Computed values

At the DFT (PBEsol) level, the (001) face of AgCu in Cmmm (film thickness 12.4 Å) shows an electronic density of states near the Fermi level (within about 0.2 eV) of 0.307 states/eV per atom.
At the HSE06 hybrid DFT level, the (110) face of Pt<sub>4</sub>Pd<sub>5</sub>Zn in Pmmm (film thickness 6.7 Å) shows an electronic density of states near the Fermi level (within about 0.2 eV) of 0.809 states/eV per atom.
According to HISS, the (100) surface of SrPt2ZnGe in I-4m2 (6.5 Å film) (remark: doubtful) has an electronic density of states near the Fermi level (within about 0.2 eV) of 0.353 states/eV per atom.
At the r2SCAN+SOC level, the (001) surface of CaZnSn in Pnma (11.9 Å film) shows an electronic density of states near the Fermi level (within about 0.2 eV) of 0.231 states/eV per atom.
According to HISS, the (100) face of WCrB in Immm (film thickness 7.6 Å) has an electronic density of states near the Fermi level (within about 0.2 eV) of 0.328 states/eV per atom.
According to r2SCAN meta-GGA, the (110) face of rutile vanadium dioxide (film thickness 9.6 Å) has an electronic density of states near the Fermi level (within about 0.2 eV) of 0.363 states/eV per atom, a spin polarization P close to the Fermi level of 100 % and a largest local spin magnetic moment μ<sub>spin</sub> of 1.382 μ_B.
According to vdW-DF, Ge<sub>2</sub>Si<sub>7</sub>C in R3m has an electronic density of states near the Fermi level (within about 0.2 eV) of 0.046 states/eV per atom.
At the DFT (PBEsol) level, the (0001) face of BaMo<sub>3</sub>Te<sub>3</sub> in P6<sub>3</sub>/m (film thickness 6.8 Å) shows an electronic density of states near the Fermi level (within about 0.2 eV) of 0.911 states/eV per atom.
According to r2SCAN meta-GGA, IrRh<sub>2</sub>Ni<sub>2</sub>Al<sub>5</sub> in P4/mmm has an electronic density of states near the Fermi level (within about 0.2 eV) of 0.407 states/eV per atom.
According to DFT-LDA, FeTi<sub>2</sub>Si<sub>2</sub> in C2/m has an electronic density of states near the Fermi level (within about 0.2 eV) of 0.572 states/eV per atom.
At the DFT (PBEsol) level, ZrTa<sub>3</sub>Al<sub>2</sub>C<sub>2</sub> in P3m1 shows an electronic density of states near the Fermi level (within about 0.2 eV) of 0.341 states/eV per atom, a Voigt–Reuss–Hill shear modulus of 123.4 GPa, an E<sub>VRH</sub> of 303.1 GPa, a C11 of 339.6 GPa, a C12 of 106.4 GPa and a C13 of 116.8 GPa.
At the HSE06 hybrid DFT level, the (10-10) face of Cu<sub>3</sub>Sn<sub>2</sub>Bi in P6<sub>3</sub>/mmc (film thickness 3.6 Å) shows an electronic density of states near the Fermi level (within about 0.2 eV) of 0.426 states/eV per atom.
At the DFT (PBEsol) level, RbKN<sub>4</sub> in C2/m shows an electronic density of states near the Fermi level (within about 0.2 eV) of 0.571 states/eV per atom, a Voigt–Reuss–Hill shear modulus of 10.53 GPa, an E<sub>VRH</sub> of 27.23 GPa, a Poisson's ratio from the Hill-averaged bulk and shear moduli of 0.293, a longitudinal wave speed c<sub>L</sub> in a polycrystal of 3.714 km/s and a transverse acoustic velocity v<sub>T</sub> in polycrystalline form of 2.009 km/s.
According to HSE06 hybrid DFT, the (100) face of MgSc<sub>2</sub>Sn<sub>2</sub> in P4/mbm (film thickness 11.1 Å) has an electronic density of states near the Fermi level (within about 0.2 eV) of 0.365 states/eV per atom.
According to HSE06 hybrid DFT, Zr5Zn4Ga in P4/mmm has an electronic density of states near the Fermi level (within about 0.2 eV) of 0.471 states/eV per atom.
At the BEEF-vdW level, scandium polonide (ScPo) in P6<sub>3</sub>/mmc shows an electronic density of states near the Fermi level (within about 0.2 eV) of 0.991 states/eV per atom.